Simulation summary

formula	symmetry	system	observed	functional	result
CuMg₂InSe₄	Pmn2₁	temperature: 300	-	r²SCAN	lattice thermal conductivity in its best direction at 300 K by the Boltzmann equation in r2SCAN 5.53 W/(m K); mean lattice thermal conductivity with one isotope of each element at 300 K by the Boltzmann equation in r2SCAN 5.27 W/(m K); share of the heat-carrying phonons' scattering that is by four-phonon collisions at 300 K by the Boltzmann equation in r2SCAN 19.0 %; free path beyond which half of the heat is carried at 300 K by the Boltzmann equation in r2SCAN 93.4 nm; lattice thermal conductivity along a at 300 K by the Boltzmann equation in r2SCAN 5.53 W/(m K); lattice thermal conductivity along b at 300 K by the Boltzmann equation in r2SCAN 4.60 W/(m K)
Hf₃GaN	Cmcm	-	-	r²SCAN+rVV10	shear modulus 108 GPa; Young's modulus 268 GPa
hafnium orthosilicate	Cmmm	-	HfSiO4 (amorphous): band gap 6.0 eV	HSE	calculated band gap 3.5 eV
CsCuCdS₂	Cmme	-	-	HSE	net moment 0.0 μB/atom